Calculated properties

| crystal | case | functional | remark | result |
|---|---|---|---|---|
| the gas-phase ligand exchange Mo((CH3)3CN)2(N(CH3)2)2 + SiH2Cl2 → Mo((CH3)3CN)2(N(CH3)2)Cl + SiH2ClN(CH3)2 | - | PW6B95-D3(BJ)//ωB97X-D3(BJ) | not checked against measurements | enthalpy of reaction at 298 K -57.9 kJ mol⁻¹ |
| gas-phase ligand-exchange reaction RhH2Cl + SiH4 → RhH3 + SiH3Cl | - | ωB97M-V//ωB97X-D3(BJ) | not checked against measurements | enthalpy of reaction at 298 K -49.7 kJ mol⁻¹; reaction Gibbs energy ΔrG at 100 °C and 1 bar -49.6 kJ mol⁻¹; reaction Gibbs energy ΔrG at 200 °C and 1 bar -49.6 kJ mol⁻¹; reaction Gibbs energy ΔrG at 300 °C and 1 bar -49.6 kJ mol⁻¹; reaction Gibbs energy ΔrG at 400 °C and 1 bar -49.5 kJ mol⁻¹ |
| protolysis WOF4 + (CH3)3CNH2 → WO((CH3)3CNH)F3 + HF (gas phase) | - | PW6B95-D3(BJ)//ωB97X-D3(BJ) | the same calculation in ωB97M-V missed its lab check on transition metals' reaction enthalpies | enthalpy of reaction at 298 K 17.8 kJ mol⁻¹ |
| gas-phase protolysis of the niobium complex Nb(N(CH3)2)5 by HI to give Nb(N(CH3)2)4I + HN(CH3)2 | - | r2SCAN-D4//ωB97X-D3(BJ) | the same calculation in ωB97M-V missed its lab check on transition metals' reaction enthalpies | enthalpy of reaction at 298 K -99.7 kJ mol⁻¹ |
| Ti(NH2)I3 + NH3 → Ti(NH2)2I2 + HI (gas-phase protonolysis) | - | PW6B95-D3(BJ)//ωB97X-D3(BJ) | the same calculation in ωB97M-V missed its lab check on transition metals' reaction enthalpies | enthalpy of reaction at 298 K 62.5 kJ mol⁻¹ |
| the gas-phase ligand exchange GeH3Cl + AlH3 → GeH4 + AlH2Cl | - | r2SCAN-D4//ωB97X-D3(BJ) | not checked against measurements | enthalpy of reaction at 298 K -102.0 kJ mol⁻¹ |
| gas-phase protolysis Cu(iPr-amd) + (CH3)3CNH2 → Cu((CH3)3CNH) + HiPr-amd | HiPr-amd: N,N'-diisopropylacetamidine, iPr-amd: N,N'-diisopropylacetamidinate | ωB97M-V//ωB97X-D3(BJ) | this method missed its lab check on transition metals' reaction enthalpies | enthalpy of reaction at 298 K 69.0 kJ mol⁻¹; reaction Gibbs energy ΔrG at 100 °C and 1 bar 62.2 kJ mol⁻¹; reaction Gibbs energy ΔrG at 200 °C and 1 bar 60.4 kJ mol⁻¹; reaction Gibbs energy ΔrG at 300 °C and 1 bar 58.6 kJ mol⁻¹; reaction Gibbs energy ΔrG at 400 °C and 1 bar 56.8 kJ mol⁻¹ |
| the gas-phase ligand exchange ReCl5 + BH3 → ReHCl4 + BH2Cl | - | CCSD(T)//ωB97X-D3(BJ) | not checked against measurements; strong spin-orbit coupling is left out | enthalpy of reaction at 298 K -37.6 kJ mol⁻¹ |